DFT results

Crystal & Space group & Method & Result \\
\hline
RbPdTe (rubidium palladium telluride) & No. 129 & r2SCAN+rVV10 & volume 29.6 A^3/atom \\
SrSe11O23 & P1 & HSE06 & calculated bandgap energy 4.53 eV \\
Cs2Hg3Te4 (cesium mercury telluride) & No. 60 & HSE06 & calculated bandgap energy 1.86 eV \\
Cs2Tl2SI2 & No. 139 & HSE06 & calculated bandgap energy 1.03 eV \\